First-principles data

HSE gives an O vacancy near the a-Al2O3/c-In2O3(001) (bixbyite) interface (at a depth of 0.1 Å in amorphous Al2O3 from interface 1, with 2 Al and 2 In nearest neighbors) (remark: one site in one model; a metastable level; includes a wider rearrangement of the stack; not converged with the cell's size; this method missed its lab check) a (+1/0) charge-transition level measured from the valence-band top of bixbyite In2O3 of 2.51 eV, a transition level below conduction band of bixbyite In2O3 (+1/0) of 0.09 eV, a Fermi level above the amorphous Al2O3 VBM at which charge states +1 and 0 have equal formation energy of 2.68 eV and a thermodynamic transition level (+1/0), energy below the conduction band minimum of amorphous Al2O3 of 2.76 eV.